Simulation summary

Cs3GaF6 (C2/m) (element: F, temperature: 800, vacancies: 0) was studied in PET-MAD, by classical dynamics (remark: an upper limit), where its log₁₀ Dtr of F in the defect-free crystal at 800 K (uMLIP-MD, value or upper bound) equals -8.24 cm²/s and its decimal logarithm of the perfect-crystal fluorine-ion conductivity at 800 K (universal-potential molecular dynamics, estimate or upper limit) equals -3.43 S/cm.